Simulation summary

formula & space group & case & method & remark & result \\
\hline
orthorhombic Cu2GeS3 & Imm2 & arsenic replacing germanium (As_Ge), sublattice concentration 1/5 & HSE06 hybrid DFT & - & density of states within about 0.4 eV of the Fermi energy 0.226 states/eV per atom \\
orthorhombic CoHfSi & Pnma & (001) surface, 14.0 Å thick layer & DFT (PBEsol) & - & E_surf 2.93 J/m2 \\
monoclinic ZrLaTe3 & C2/m & (100) surface, 12.6 Å thick layer & N12 & doubtful: it includes the strain energy of another functional's geometry & E_surf 0.26 J/m2 \\
tetragonal ZnRhSr & P4/nmm & (100) surface, 11.2 Å thick layer & r2SCAN meta-GGA & doubtful & density of states within about 0.2 eV of the Fermi energy 0.482 states/eV per atom \\
beta-Y2Si2O7 & - & bromine replacing oxygen (Br_O) (site 1 of 3), sublattice concentration 1/21 & r2SCAN meta-GGA & - & net spin magnetic moment per cell 1 μ_B; max. atomic spin moment ms 0.067 μ_B \\
rhombohedral Eu2PBr & R-3m & (10-10) surface, 7.3 Å thick layer & r2SCAN meta-GGA & - & electron work function 2.70 eV \\
tetragonal Pt9Ti2Ge & P4/mmm & neutral titanium-site vacancy (V_Ti), 24-atom cell, μi = μi(pure element) & rev-vdW-DF2 & doubtful: it includes the strain energy of another functional's geometry & E_f 3.59 eV \\
rhombohedral Cu2MgSe2 & R-3m & (11-20) surface, 11.7 Å thick layer & r2SCAN+D3(BJ)-ATM & - & electron affinity χ 3.98 eV \\
orthorhombic RhTi2 & Cmcm & neutral rhodium-site vacancy (V_Rh), 36-atom supercell, Ti-rich conditions & r2SCAN+SOC & doubtful: it includes the strain energy of another functional's geometry & E_f 0.93 eV \\
hexagonal PtZrGe & P63mc & (11-20) surface, 8.6 Å thick layer & r2SCAN+SOC & - & density of states within about 0.2 eV of the Fermi energy 0.446 states/eV per atom \\
tetragonal CaRbCsCl4 & I4mm & (100) surface, 8.0 Å thick layer & r2SCAN meta-GGA & - & avg. NN distance rNN 2.877 Å; z_max − z_min of the slab's atomic positions 5.829 Å; min. internuclear distance 2.655 Å \\
monoclinic HgAg4Ge2S7 & Cc & manganese replacing silver (Mn_Ag) (site 2 of 4), sublattice concentration 1/8 & DFT (PBEsol) & doubtful: the moment doesn't fit the electron count, so bands are partly filled on this k-mesh & net spin magnetic moment per cell 4.111 μ_B; max. atomic spin moment ms 3.789 μ_B \\
tetragonal MoTa & P4/nmm & (100) surface, 8.0 Å thick layer & HSE12s & - & density of states within about 0.2 eV of the Fermi energy 0.681 states/eV per atom \\
tetragonal ordered Cd0.2Zn0.8Te & I-4 & neutral interstitial tellurium (Te_i), 30-atom cell, μi = μi(pure element) & r2SCAN meta-GGA & - & E_f 2.48 eV \\
triclinic ordered Cd0.5Zn0.5Te & P1 & neutral zinc-site vacancy (V_Zn) (site 2 of 4), 32-atom cell, μi = μi(pure element) & BEEF-vdW & doubtful: it includes the strain energy of another functional's geometry & E_f 2.03 eV \\
tetragonal InPdCa2 & P4/mmm & (110) surface, 5.0 Å thick layer & HSE06 hybrid DFT & - & electron work function 3.08 eV \\
cubic Sr4Po3S & Pm-3m & - & DFT (PBEsol) & - & directionally averaged hole effective mass (harmonic mean) 0.266 m0; Hill shear modulus 21.37 GPa; E_VRH 53.21 GPa; maximum phonon frequency at Γ (simulation cell) 137.5 1/cm; polycrystalline Poisson's ratio ν (Hill average) 0.245; aggregate compressional wave velocity VP 3.292 km s⁻¹ \\
tetragonal ordered Hf0.8Ti0.2C & I4/m & - & MACE-MPA-0 (machine-learned potential) & - & bulk modulus 269 GPa \\
hexagonal PtHf6P2 & P-62m & (10-10) surface, 19.0 Å thick layer & DFT (PBEsol) & - & electron work function 3.93 eV \\
orthorhombic CuCa2O3 & Immm & lanthanum replacing calcium (La_Ca), sublattice concentration 1/10 & HSE06 hybrid DFT & doubtful: the run may have ended in a false, metastable or unconverged electronic or spin state & density of states within about 0.4 eV of the Fermi energy 0.122 states/eV per atom \\
cubic PdIrHfSc & F-43m & (110) surface, 9.2 Å thick layer & r2SCAN meta-GGA & - & avg. NN distance rNN 2.713 Å; z_max − z_min of the slab's atomic positions 7.195 Å; min. internuclear distance 2.604 Å \\
orthorhombic Mo8W5Nb3 & Cmmm & - & r2SCAN meta-GGA & - & density of states within about 0.4 eV of the Fermi energy 0.470 states/eV per atom \\
orthorhombic Sc5As4Se & Immm & (010) surface, 8.1 Å thick layer & r2SCAN meta-GGA & - & avg. NN distance rNN 2.671 Å; z_max − z_min of the slab's atomic positions 5.710 Å; min. internuclear distance 2.598 Å \\
tetragonal Zr2MgAs2 & P4/mbm & tungsten replacing zirconium (W_Zr), sublattice concentration 1/12 & HSE06 hybrid DFT & - & energy of substitution 3.63 eV \\